DFT results

r2SCAN+rVV10 predicts that In$_{3}$Ba$_{12}$O$_{4}$ (Im$\bar{3}$) has a 5p orbital population per Ba atom (occupied states) of 5.9, a mean energy of the filled barium 5p states measured from the Fermi level of -14.16 eV, a 5s orbital population per In atom (occupied states) of 1.6, a mean energy of the filled indium 5s states measured from the Fermi level of -4.69 eV, a 5p orbital population per In atom (occupied states) of 3.5 and a mean energy of the filled indium 5p states measured from the Fermi level of -0.59 eV.
r2SCAN+rVV10 gives C$_{10}$H$_{22}$Br$_{2}$N$_{4}$O$_{2}$ (P$\bar{1}$) a 2p orbital population per C atom (occupied states) of 2.7, a VBM-referenced center of mass of the occupied C 2p partial DOS of -5.40 eV, a 1s orbital population per H atom (occupied states) of 0.6, a VBM-referenced center of mass of the occupied H 1s partial DOS of -5.71 eV, a 2p orbital population per O atom (occupied states) of 4.7 and a VBM-referenced center of mass of the occupied O 2p partial DOS of -3.11 eV.
r2SCAN+rVV10 predicts that CuBiLa$_{2}$Se$_{5}$ (Cmc2$_{1}$) has a 3d orbital population per Cu atom (occupied states) of 9.7, a VBM-referenced center of mass of the occupied Cu 3d partial DOS of -1.95 eV, a 4p orbital population per Se atom (occupied states) of 4.6 and a VBM-referenced center of mass of the occupied Se 4p partial DOS of -3.00 eV.
r2SCAN predicts that SnAg$_{3}$Sr$_{3}$ (C2/m) has a 4d orbital population per Ag atom (occupied states) of 9.9, a mean energy of the filled silver 4d states measured from the Fermi level of -4.88 eV, a 5s orbital population per Sn atom (occupied states) of 1.7, a mean energy of the filled tin 5s states measured from the Fermi level of -7.13 eV, a 5p orbital population per Sn atom (occupied states) of 4.0 and a mean energy of the filled tin 5p states measured from the Fermi level of -1.61 eV.
r2SCAN+rVV10 predicts that CdSrCl$_{4}$ (I4$_{1}$/a) has a 4d orbital population per Cd atom (occupied states) of 10, a VBM-referenced center of mass of the occupied Cd 4d partial DOS of -6.35 eV, a 3p orbital population per Cl atom (occupied states) of 5.7 and a VBM-referenced center of mass of the occupied Cl 3p partial DOS of -1.14 eV.
r2SCAN predicts that Sn$_{5}$IrBa (P4/mmm) has a 5p orbital population per Sn atom (occupied states) of 2.6 and a mean energy of the filled tin 5p states measured from the Fermi level of -3.13 eV.
r2SCAN gives NiCo$_{2}$Y$_{2}$B$_{6}$ (Cmmm) a 4d orbital population per Y atom (occupied states) of 2.0, a mean energy of the filled yttrium 4d states measured from the Fermi level of -3.50 eV, a 3d orbital population per Co atom (occupied states) of 7.8, a mean energy of the filled cobalt 3d states measured from the Fermi level of -1.81 eV, a 3d orbital population per Ni atom (occupied states) of 8.7 and a mean energy of the filled nickel 3d states measured from the Fermi level of -2.35 eV.
r2SCAN gives MnV3S8 (P63mc) a 3d orbital population per Mn atom (occupied states) of 5.3, a mean energy of the filled manganese 3d states measured from the Fermi level of -3.59 eV, a 3d orbital population per V atom (occupied states) of 3.7, a mean energy of the filled vanadium 3d states measured from the Fermi level of -2.57 eV, a 3p orbital population per S atom (occupied states) of 4.5 and a mean energy of the filled sulfur 3p states measured from the Fermi level of -3.14 eV.
r2SCAN+rVV10 gives LaIn3Cl6 (P21/c) a 3p orbital population per Cl atom (occupied states) of 5.4 and a VBM-referenced center of mass of the occupied Cl 3p partial DOS of -2.68 eV.
r2SCAN predicts that Han purple (CuBaSi$_{2}$O$_{6}$) (I4/mmm) has a 5p orbital population per Ba atom (occupied states) of 5.9, a VBM-referenced center of mass of the occupied Ba 5p partial DOS of -11.35 eV, a 3d orbital population per Cu atom (occupied states) of 9.2, a VBM-referenced center of mass of the occupied Cu 3d partial DOS of -2.25 eV, a 3p orbital population per Si atom (occupied states) of 0.9 and a VBM-referenced center of mass of the occupied Si 3p partial DOS of -5.54 eV.
r2SCAN predicts that Ga$_{3}$InAg$_{4}$La$_{2}$ (P$\bar{4}$m2) has a 5d orbital population per La atom (occupied states) of 2.1, a mean energy of the filled lanthanum 5d states measured from the Fermi level of -1.99 eV, a 4f orbital population per La atom (occupied states) of 0.1, a mean energy of the filled lanthanum 4f states measured from the Fermi level of -1.52 eV, a 4d orbital population per Ag atom (occupied states) of 9.7 and a mean energy of the filled silver 4d states measured from the Fermi level of -5.20 eV.
r2SCAN+rVV10 predicts that MgLaTlTe$_{3}$ (Cmcm) has a 5s orbital population per Te atom (occupied states) of 1.8, a VBM-referenced center of mass of the occupied Te 5s partial DOS of -10.10 eV, a 5p orbital population per Te atom (occupied states) of 4.7 and a VBM-referenced center of mass of the occupied Te 5p partial DOS of -1.60 eV.
r2SCAN gives ScTi (Pbcm) a 3d orbital population per Sc atom (occupied states) of 1.8, a mean energy of the filled scandium 3d states measured from the Fermi level of -1.08 eV, a 3d orbital population per Ti atom (occupied states) of 3.0 and a mean energy of the filled titanium 3d states measured from the Fermi level of -1.17 eV.
r2SCAN+U gives FeSrSbO$_{5}$ (C2/c) a 3d orbital population per Fe atom (occupied states) of 5.7, a VBM-referenced center of mass of the occupied Fe 3d partial DOS of -4.99 eV, a 5s orbital population per Sb atom (occupied states) of 0.7, a VBM-referenced center of mass of the occupied Sb 5s partial DOS of -8.12 eV, a 5p orbital population per Sb atom (occupied states) of 1.0 and a VBM-referenced center of mass of the occupied Sb 5p partial DOS of -4.71 eV.
r2SCAN+rVV10 predicts that ammonium chloroplatinate (Fm-3m) has a 2p orbital population per N atom (occupied states) of 4.2, a VBM-referenced center of mass of the occupied N 2p partial DOS of -7.58 eV, a 1s orbital population per H atom (occupied states) of 0.4, a VBM-referenced center of mass of the occupied H 1s partial DOS of -7.58 eV, a 5d orbital population per Pt atom (occupied states) of 8.0 and a VBM-referenced center of mass of the occupied Pt 5d partial DOS of -3.26 eV.
r2SCAN predicts that In$_{2}$AuLa (Cmcm) has a 5s orbital population per In atom (occupied states) of 1.1, a mean energy of the filled indium 5s states measured from the Fermi level of -5.98 eV, a 5p orbital population per In atom (occupied states) of 2.1 and a mean energy of the filled indium 5p states measured from the Fermi level of -2.95 eV.